DFT results

According to PBEsol, a platinum interstitial in zinc-blende GeSi [F-43m] (modeled as ordered, uncharged defect) (remark: from a small supercell, whose images affect the defect strongly; rough, as an atom is too loosely held to be harmonic) has a minimum principal value of the onsite force-constant tensor Φii of the platinum atom of 1.7 eV/Å², an on-site force constant of Pt along the intermediate principal axis of 10.2 eV/Å² and a maximum principal value of the onsite force-constant tensor Φii of the platinum atom of 10.2 eV/Å².
At the HSE06 level, a platinum interstitial in indium phosphide (charge-neutral) (remark: from a small supercell, whose images affect the defect strongly; rough, as an atom is too loosely held to be harmonic) shows a minimum principal value of the onsite force-constant tensor Φii of the platinum atom of 2.8 eV/Å², an on-site force constant of Pt along the intermediate principal axis of 7.1 eV/Å² and a maximum principal value of the onsite force-constant tensor Φii of the platinum atom of 8.0 eV/Å².